Calculated properties

With r²SCAN+rVV10, we obtain for trigonal PbAcI in #164 a volume per atom of 41.5 Å³/atom.